| Formula | Space group | Case | Method | Remark | Result |
|---|---|---|---|---|---|
| amorphous In-Zn oxide (In:Zn = 1:5) | - | O atom (bonded to 4 Zn; 3.08 Å from the defect) at an O vacancy (charge +2; the missing O was bonded to 4 Zn; nearest metals Zn at 1.7 Å, Zn at 2.1 Å, Zn at 2.9 Å, Zn at 2.9 Å and Zn at 3.0 Å) | r2SCAN | such values missed their lab check; a learned potential made the glass | ¹⁷O quadrupole coupling C_Q (eQV_zz/h) 2.98 MHz; EFG tensor asymmetry 0.41 |
| gas-phase reaction BH2(iBu) → BH3 + Me2C=CH2 | - | - | ωB97M(2)//PBE0-D3(BJ) | not checked against measurements | 298 K reaction enthalpy 122.6 kJ/mol |
| an N vacancy near the interface of Si4O5N2 on Si(001) | - | 1.7 Å into the amorphous Si4O5N2 from interface 1, at a site bonded to 3 Si | HISS | one site in one model; not converged with the cell's size; the same calculation in HSE06 missed its lab check | Fermi energy relative to the Si VBM at which charge states +1 and -1 are equally stable 0.95 eV |
| Al | Fm-3m | cleavage through a sheet of interstitial He in the (111) plane, Γ_He = 3.63 nm⁻² (1 per 4 primitive 2D cells), cell charge q = 0, cut between atomic planes spaced by 2.30 Å, post-cleavage state with He on the geometry-optimized surface | r2SCAN | - | work function (of the face with He) 4.08 eV |
| gas-phase reaction Mg(NHMe)2 → MgH(NHMe) + HN=CH2 | - | - | transition-state theory on ωB97M(2)//PBE0-D3(BJ) | not checked against measurements; the saddle lies below the separated products | decadic logarithm of k∞ in s⁻¹ at a temperature of 200 °C -2.5; decadic logarithm of k∞ in s⁻¹ at a temperature of 300 °C 0.2; decadic logarithm of k∞ in s⁻¹ at a temperature of 400 °C 2.2 |
| non-crystalline In-Zn oxide of metal composition In:Zn = 2:1 | - | In atom (with a share of the trapped electrons; neighbours O at 2.21, 2.22, 2.25 and 2.36 Å; nearest metal Zn at 2.72 Å; 1.84 Å from the defect) at an O vacancy holding one H (charge -1; as H on metal; the missing O was bonded to 3 In and 1 Zn; nearest metals Zn at 1.8 Å, In at 1.8 Å, In at 2.2 Å, Zn at 2.9 Å and In at 3.2 Å) | HSE06 on r²SCAN geometries | such values missed their lab check, which had only other elements; a learned potential made the glass; it may ionize in a larger cell; metals trap two of the electrons, and in HSE06 such forms are almost never as stable as charge +1 | ¹¹⁵In NMR quadrupolar coupling parameter C_Q -340 MHz; EFG tensor asymmetry 0.83 |
| MgO | Fm-3m | Sr on Mg's site, neutral | r²SCAN + T-matrix and Boltzmann transport | this method missed its lab check | defect density required to reduce the lattice thermal conductivity by 10% at 300 K 2.2e+19 cm^-3; defect density required to reduce the lattice thermal conductivity by 50% at 300 K 3.9e+20 cm^-3 |
| intralayer W interstitial in freestanding monolayer 2H-WS2 under 2% biaxial tensile strain | - | - | HSE06 | the same atoms are lower as another defect; not checked against measurements | binding energy of the free neutral atom to the sheet (positive if bound) 2.47 eV |
| Sr_Hf–V_O pair at the 180° (100) DW in polar o-phase HfO2 (Pca2_1) | - | with the tetragonal pattern reversed and the polar layers in register, charge 0, defect at (0, 0, 0) and (0.25, -0.25, 0.25) of the non-polar parent's cell, 3-fold O site, one defect per 51 Å² of wall, wall moving with oxygen crossing the cation plane | r²SCAN+rVV10 | not checked against measurements | pristine-wall migration barrier for the same area of wall 0.097 eV |
| (10-14) surface of NiCl2 | - | ligand transfer Cl* + Zn(C2H5)2 → C2H5* + ZnCl(C2H5), which hands C2H5 to a top Ni atom (originally bonded to 5 Cl), A = 1.44 nm² per surface cell | rev-vdW-DF2//r²SCAN+rVV10 | not checked against measurements | binding energy of the reactant on the surface before reaction (negative if bound) -0.75 eV; ΔE_rxn (separated reactants → separated products, lowest-energy surface configuration found) 0.25 eV |
| gas-phase protolysis MoOF4 + HN(CH3)2 → MoO(N(CH3)2)F3 + HF | - | - | PW6B95-D3(BJ)//ωB97X-D3(BJ) | the same calculation in ωB97M-V missed its lab check on transition metals' reaction enthalpies | ΔH_r(T = 298 K) -0.5 kJ/mol |
| fluorinated β-phase Ga2O3(010) with 11.6 F per square nanometre | - | reaction Ga(CH3)3* → Ga vacancy + Ga(CH3)3(g) at a top Ga atom (originally bonded to 3 F and 2 O), A = 1.37 nm² per surface cell | ωB97M-V//r²SCAN+rVV10 | not checked against measurements; a state may be metastable; the surface is metastable, as it has a lower form | etch product desorption energy 2.55 eV |